Computed values

compound	space group	system	method	result
tetragonal La₆MnZnN₂	I4/mmm	+2.4% biaxial strain in the (110) plane, other dimensions held	DFT (PBEsol)	N(E) within ~0.2 eV of E_F 1.022 states/eV per atom; spin polarization near E_F -8.13 %; largest atomic spin magnetic moment 3.954 Bohr magnetons; total energy per atom referenced to zero strain 10.37 meV/atom; mean in-plane stress σ_∥ (positive = tensile) 2.761 GPa
Hf3TaRh2	P4/mmm	-	hybrid DFT (HSE06)	N(E) within ~0.2 eV of E_F 0.584 states/eV per atom